the gas-phase reaction MoH2Cp2 + HOSiH2OSiH2OH → MoH(OSiH2OSiH2OH)Cp2 + H2, path: direct proton transfer from the second OH; second reactant: a molecular model of a pair of neighbouring silanols; surface modeled: silica; ωB97M-V//ωB97X-D3(BJ) (remark: not checked against measurements); enthalpy barrier at 298 K with respect to the free reactants on the singlet potential energy surface 153.5 kJ mol⁻¹
protolysis reaction Al(CH₃)₂Cl(g) + CH₃CH(CH₃)OH(g) → Al(CH₃CH(CH₃)O)(CH₃)Cl(g) + CH₄(g); r2SCAN-D4//ωB97X-D3(BJ) (remark: the same calculation in ωB97M-V missed its lab check on activation energies); enthalpy barrier at 298 K with respect to the free reactants on the singlet potential energy surface -44.8 kJ mol⁻¹
gas-phase reaction Mo(MeCp)(CO)2(NO) + SiH(OSiH3)3 → MoH(CO)2(NO) + Si(OSiH3)3(cyclo[C(CH3)CHCHCHCH]), second reactant: a molecular model of a hydride; surface modeled: silica; ωB97M-V//ωB97X-D3(BJ) (remark: not checked against measurements; the saddle lies below the separated products); enthalpy barrier at 298 K with respect to the free reactants on the singlet potential energy surface 213.6 kJ mol⁻¹
gas-phase formation of Hf(PH₂)I₃ and HI from HfI₄ and PH₃ by protonolysis; CCSD(T)//ωB97X-D3(BJ) (remark: the same calculation in ωB97M-V missed its lab check on activation energies; its basis overbinds saddles with such heavy atoms, so the barrier is probably too low); enthalpy barrier at 298 K with respect to the free reactants on the singlet potential energy surface 137.6 kJ mol⁻¹
gas-phase formation of SiClI₂CH₃ and CH₄ from SiClI(CH₃)₂ and HI by protonolysis; r2SCAN-D4//ωB97X-D3(BJ) (remark: the same calculation in ωB97M-V missed its lab check on activation energies); enthalpy barrier at 298 K with respect to the free reactants on the singlet potential energy surface 169.1 kJ mol⁻¹
gas-phase oxidative addition of N₂H₄ to Rh(CH₂CHCH₂)(CO) to form Rh(CH₂CHCH₂)(NH₂)₂(CO); r2SCAN-D4//ωB97X-D3(BJ) (remark: the same calculation in ωB97M-V missed its lab check on activation energies; spin-contaminated); enthalpy barrier at 298 K with respect to the free reactants on the singlet potential energy surface 10.4 kJ mol⁻¹
gas-phase formation of GeH₃N(CH₃)₂ and H₂ from GeH₄ and HN(CH₃)₂ by protonolysis; PW6B95-D3(BJ)//ωB97X-D3(BJ) (remark: the same calculation in ωB97M-V missed its lab check on activation energies); enthalpy barrier at 298 K with respect to the free reactants on the singlet potential energy surface 179.6 kJ mol⁻¹
gas-phase reaction Bi(iPr)3 → BiH(iPr)2 + propene; CCSD(T)//ωB97M-V (remark: not checked against measurements); single-step barrier height in enthalpy at 298 K 215.9 kJ mol⁻¹
gas-phase protolysis SiH(N(CH3)2)3 + HCl → SiCl(N(CH3)2)3 + H2; r2SCAN-D4//ωB97X-D3(BJ) (remark: the same calculation in ωB97M-V missed its lab check on activation energies); enthalpy barrier at 298 K with respect to the free reactants on the singlet potential energy surface 92.9 kJ mol⁻¹
gas-phase Ir(EtCp)(CO)_2 + NH₂ ⟶ Ir(cyclo[C(CH₂CH₂)CHCHCHCH])(CO)₂ + NH₃; PW6B95-D3(BJ)//ωB97X-D3(BJ) (remark: the same calculation in ωB97M-V missed its lab check on activation energies); activation enthalpy ΔH‡ at 298 K for the doublet pathway from isolated reactants 20.3 kJ mol⁻¹
the gas-phase abstraction RhH(PF3)4 + Cl → Rh(PF3)4 + HCl; ωB97M-V//ωB97X-D3(BJ) (remark: this method missed its lab check on activation energies); activation enthalpy ΔH‡ at 298 K for the doublet pathway from isolated reactants -57.1 kJ mol⁻¹
the gas-phase oxidative addition Rh(Me-amd)(CO)2 + SiH2Cl2 → Rh(Me-amd)(SiH2Cl)Cl(CO)2, Me-amd: N,N'-dimethylacetamidinate; PW6B95-D3(BJ)//ωB97X-D3(BJ) (remark: the same calculation in ωB97M-V missed its lab check on activation energies; a lower saddle may exist); enthalpy barrier at 298 K with respect to the free reactants on the singlet potential energy surface 73.1 kJ mol⁻¹